When BaIn<sub>2</sub>GaSn (Imm2, #44) is calculated with r²SCAN, the N(E<sub>F</sub>) is 0.26 per eV per atom. When BaZrBi2 (R-3m) is calculated with r²SCAN+rVV10, the N(E<sub>F</sub>) is 0.20 per eV per atom. We ran r²SCAN on Ti<sub>2</sub>InN (R-3m, #166) and found that its N(E<sub>F</sub>) is 0.59 per eV per atom. We ran r²SCAN on La<sub>2</sub>Au<sub>4</sub>AlSi<sub>3</sub> (P-4m2, #115) and found that its N(E<sub>F</sub>) is 0.31 per eV per atom. When La<sub>2</sub>PS (P4/mmm, #123) is calculated with r²SCAN+rVV10, the N(E<sub>F</sub>) is 0.34 per eV per atom. When Y4MgSn4 (Pnma) is calculated with r²SCAN, the N(E<sub>F</sub>) is 0.50 per eV per atom. When YMg8Ni4 (I4/mmm) is calculated with r²SCAN, the N(E<sub>F</sub>) is 0.51 per eV per atom. When Pd<sub>6</sub>In<sub>5</sub>Ga (Cmmm, #65) is calculated with r²SCAN, the N(E<sub>F</sub>) is 0.28 per eV per atom.